Simulation summary

PbBr$_{2}$ in Pnnm
functional: r2SCAN
density: 5.44 g/cm3
ΔE vs. competing phases: 23 meV/atom
energy of cohesion: 2.87 eV/atom
experiment: PbBr2 (Pnma): density = 6.66 g/cm³ (given as specific gravity), cohesive energy = 166.3 kcal/mol